optB88-vdW//r2SCAN+rVV10 predicts that the reaction C4H10N* → C4H8 + NH2* at a full inhibitor layer of butylamine (bound by BuNH2 → C4H10N* + ½ H2; 5.9 per nm²) on bare molybdenum(110) (1.54 nm² cell) (remark: r2SCAN+rVV10 missed its lab check on layers' densities and losses; a lower path may exist) has an E$_a$ of 1.57 eV.
HSE06-D3(BJ)//r2SCAN+rVV10 predicts that the ligand transfer F* + Si(CH3)4 → CH3* + SiF(CH3)3, which hands CH3 to a top Al atom (originally bonded to 2 O and 2 F) on amorphous Al2O3 with 7.2 F per nm² (1.11 nm² cell) (remark: r2SCAN+rVV10 missed its lab check on barriers; a higher saddle may lie on the way; one patch of a glass that a learned potential made; the surface is metastable, as it has a lower form) has a reaction barrier with respect to the adsorbed reactant of 1.44 eV, an E$_{TS}$ relative to the separated reactants of 0.88 eV, a reverse reaction barrier with the products still adsorbed of 1.06 eV and an overall activation energy with desorption included, taken as the largest climb from any state to a later one of 1.44 eV.